Computed values

| Formula | Symmetry | System | Method | Remark | Result |
|---|---|---|---|---|---|
| GaS2 | Ima2, no. 46 | - | r²SCAN+rVV10 | - | formation enthalpy -0.63 eV atom⁻¹ |
| CaScCF | Pnma, no. 62 | - | r2SCAN meta-GGA | - | mass density 3.04 g/cm^3; decomposition energy ΔEd (compound minus competing phases) 151 meV per atom; cohesion energy 5.40 eV atom⁻¹ |
| MnGe2O6 | P42/mnm | - | r2SCAN meta-GGA | not an altermagnet | maximum spin polarization of the current over all directions 0.00 %; maximum altermagnetic spin splitting 0.00 eV; avg. altermagnetic splitting ΔE_avg 0.000 eV |
| Pb3TiO5 | P2_1, no. 4 | - | r²SCAN+rVV10 | - | net magnetization 0.00 μ_B/atom |
| SmMo2Fe10 | Immm, no. 71 | - | r2SCAN meta-GGA | - | incompressibility 153 GPa |
| ScTaCo6 | Fm-3m, no. 225 | (110) facet | r2SCAN meta-GGA | - | E_vac − EF 4.37 eV |
| Lu3FeCo2C3 | P4_2/mmc, no. 131 | - | r2SCAN meta-GGA | - | net magnetization 0.00 μ_B/atom |
| TaRhCu | Cmcm, no. 63 | - | r2SCAN meta-GGA | - | formation enthalpy -0.38 eV atom⁻¹ |